According to r2SCAN meta-GGA, v_P× (site 2 of 3) in GaAlPAs [Pmm2] (24-site supercell, all Δμ = 0 relative to the elemental phases) (remark: doubtful: the cells may differ in a second way, such as a distortion that only some of them made, so their differences needn't come from the stated change) has an energy of formation of 3.9 eV.
According to DFT-LDA, Tlᵢ× in rock salt thallium monobromide (32-atom supercell, Br-rich conditions) (remark: doubtful: it includes the strain energy of another functional's geometry) has an energy of formation of 2.7 eV.
At the PBE+D3(BJ) level, a neutral Ga vacancy (next to 1 Ga and 3 S) in InGa3Se3S [P3m1] (under +2% of biaxial strain in the (0001) plane (on the ordered crystal's own axes), 32-atom cell, from the pure elements) shows an energy of formation of 2.8 eV.
According to r2SCAN meta-GGA, v_As× in Ca₂Mg₄AsN₃ [Cm] (50-site supercell, all Δμ = 0 relative to the elemental phases) (remark: doubtful: it includes the strain energy of another functional's geometry) has an energy of formation of 2.8 eV.
According to r2SCAN+rVV10, v_O× (site 5 of 6) in Sn₉Si₃O₁₆ [C222] (28-site supercell, all Δμ = 0 relative to the elemental phases) (remark: doubtful: it includes the strain energy of another functional's geometry) has an energy of formation of 3.9 eV.
At the PET-MAD-S 1.6 (machine-learned potential) level, Sn_Li× in LiPd₂Sn [Fm3̄m] (32-site supercell, all Δμ = 0 relative to the elemental phases) shows an energy of formation of 1.6 eV.
At the r2SCAN meta-GGA level, Ga_P× (next to 3 Ga and 1 In) in InGaP₂ [Pmn2₁] (biaxially strained by -2.25% in the (001) plane, supercell of 32 atoms, pure-element chemical potentials) (remark: doubtful: it includes the strain energy of another functional's geometry) shows an energy of formation of 2.5 eV.
According to DFT (PBEsol), v_Sn× (site 2 of 4) in Sn₄Ge₇Si [P3m1] (36-site supercell, all Δμ = 0 relative to the elemental phases) has an energy of formation of 1.7 eV.
At the DFT (PBE) level, a neutral Se vacancy in a sheet of GaSe (64-atom cell, Ga-rich) shows an energy of formation of 1.5 eV.
According to DFT (PBEsol), a neutral Al vacancy (next to 4 As) in Al4PAs3 [Amm2] (64-atom cell, from the pure elements) has an energy of formation of 4.1 eV.
At the DFT (PBEsol) level, S_Te× (site 1 of 2) in Pb₄SSeTe₂ [Pmm2] (32-site supercell, all Δμ = 0 relative to the elemental phases) shows an energy of formation of -0.3 eV.
At the PET-MAD-S 1.6 (machine-learned potential) level, a neutral H interstitial in BaSrCa8 [P4/m] (30-atom cell, from the pure elements) shows an energy of formation of -0.7 eV.
According to DFT (PBEsol), a neutral Sn vacancy (site 2 of 2) in GeSn3Si2N8 [C2] (28-atom cell, from the pure elements) has an energy of formation of 8.0 eV.
According to SevenNet-l3i5+D3(BJ) (machine-learned potential), a neutral N vacancy (site 1 of 2) in ZrTiN2O [Cc] (30-atom cell, from the pure elements) has an energy of formation of 3.5 eV.
According to DFT (PBEsol), a neutral Cd vacancy (next to 3 Se and 1 Te) in Cd2SeTe [R3m] (28-atom cell, from the pure elements) has an energy of formation of 2.7 eV.
At the PBEsol+D3(BJ) level, Oᵢ× in Zn₃InAlO₆ [R3m] (33-site supercell, all Δμ = 0 relative to the elemental phases) (remark: doubtful: it includes the strain energy of another functional's geometry) shows an energy of formation of 1.5 eV.
At the DFT-LDA level, v_Al× (site 6 of 6) in Al₆Se₅S [Cm] (36-site supercell, all Δμ = 0 relative to the elemental phases) (remark: doubtful: it includes the strain energy of another functional's geometry) shows an energy of formation of 2.6 eV.
At the MACE-MPA-0+D3(BJ) (machine-learned potential) level, Se_Sb× in SbInSe₂Te [R3m] (35-site supercell, all Δμ = 0 relative to the elemental phases) shows an energy of formation of 1.1 eV.
According to DFT (PBEsol), v_Te× (6-fold site) in a sheet of SnSb₂Te₄ (28-site supercell, all Δμ = 0 relative to the elemental phases) has an energy of formation of 1.9 eV.
According to vdW-DF, v_W× in WZrS₄ [P6̄m2] (24-site supercell, all Δμ = 0 relative to the elemental phases) (remark: doubtful: it includes the strain energy of another functional's geometry) has an energy of formation of 5.2 eV.
At the DFT (PBE) level, Liᵢ× in potassium metaniobate (KNbO₃) [Pm] (30-site supercell, all Δμ = 0 relative to the elemental phases) (remark: doubtful: it includes the strain energy of another functional's geometry) shows an energy of formation of -0.3 eV.
At the PBEsol+D3(BJ) level, a neutral Ga vacancy (site 1 of 5) in Ga5AlAs6 [Pm] (24-atom cell, from the pure elements) (remark: doubtful: it includes the strain energy of another functional's geometry) shows an energy of formation of 3.4 eV.
According to r2SCAN meta-GGA, v_Hf× (14-fold site) in Hf₂Mn [Fd3̄m] (24-atom supercell, Hf-rich conditions) (remark: doubtful: it includes the strain energy of another functional's geometry) has an energy of formation of 1.6 eV.
According to DFT (PBE), a neutral Au vacancy (2-fold site) in CsAuBr3 perovskite [I4/mmm] (30-atom cell, from the pure elements) has an energy of formation of 1.2 eV.
According to DFT (PBE), v_Ga× in GaAl₂As₂Sb [P3m1] (24-site supercell, all Δμ = 0 relative to the elemental phases) (remark: doubtful: it includes the strain energy of another functional's geometry) has an energy of formation of 2.5 eV.
According to DFT (PBE), P_As× in In₂PAs [I4̄2d] (32-site supercell, all Δμ = 0 relative to the elemental phases) (remark: doubtful: it includes the strain energy of another functional's geometry) has an energy of formation of -0.1 eV.
At the DFT (PBE) level, a neutral N interstitial in rhombohedral Sb [R-3m] (32-atom cell, from the pure elements) shows an energy of formation of 2.1 eV.
At the DFT (PBEsol) level, v_O× (site 2 of 4) in HfZrTi₂O₈ [P2] (24-site supercell, all Δμ = 0 relative to the elemental phases) shows an energy of formation of 5.9 eV.
At the r2SCAN meta-GGA level, a neutral C vacancy (next to 1 Nb, 4 Ta and 1 Ti) in TiTaNbC3 [I4mm] (30-atom cell, from the pure elements) shows an energy of formation of 0.7 eV.
According to DFT (PBE), Al_Ga× (site 1 of 3) in GaAlN₂ [Cm] (48-site supercell, all Δμ = 0 relative to the elemental phases) has an energy of formation of -1.9 eV.
At the LAK level, v_O× in magnesium monoxide (MgO) (32-atom supercell, O-rich conditions) (remark: doubtful: it includes the strain energy of another functional's geometry) shows an energy of formation of 7.5 eV.
At the MACE-MPA-0 (machine-learned potential) level, a neutral Ta-on-Nb antisite in TaNbN2 [P-6m2] (36-atom cell, from the pure elements) shows an energy of formation of -0.1 eV.